Calculated properties

Q: What does r2SCAN give for a (101)-oriented slab of BiLu2O2 (slab thickness of about 7 Å, indexed in the ordered cell, Lu atoms nearest the surface replaced with La)?
A: The mean density of states in a window of roughly ±0.2 eV centred on EF is 0.232 states/eV per atom.

Q: What does optB88-vdW give for a (001)-oriented slab of In2PdSc (slab thickness of about 11 Å, indexed in the ordered cell, In atoms nearest the surface replaced with Sn)?
A: The mean density of states in a window of roughly ±0.2 eV centred on EF is 0.825 states/eV per atom.